## As3B3BiGa in No. 156
PET-OMAD-S (machine-learned potential) results
K_0: 101 GPa

## Ba2CuFO2 in No. 166
DFT-PBEsol results
K_0: 50 GPa

## Mo2TaW in No. 123
DFT-PBEsol results
K_0: 275 GPa

## HfN4TiZn2 in No. 10
N12 results
K_0: 221 GPa